DFT results

glassy Ga2O3, O atom (bonded to 3 Ga at 1.88 to 1.90 Å) (the highest in coupling of 3 such), pristine, quenched model 1 by r²SCAN with semicore states (remark: such values missed their lab check; a learned potential made the glass) -> ¹⁷O QCC (C_Q) 6.14 MHz
amorphous In-Zn mixed oxide with a molar In-to-Zn ratio of 1:1, O atom (bonded to 4 Zn; 2.62 Å from the defect) at interstitial H (charge -1; as H on metal; nearest metals Zn at 1.7 Å, In at 1.9 Å, Zn at 2.5 Å, Zn at 3.2 Å and In at 3.3 Å) by HSE06 on r²SCAN geometries (remark: such values missed their lab check; a learned potential made the glass; usually not the lowest form at this charge) -> ¹⁷O QCC (C_Q) 1.96 MHz